DFT results

Q: What does optB88-vdW give for NbVSe4 (R3m) (1 + 1 superlattice)?
A: The magnetic moment is 0.13 μ_B/atom.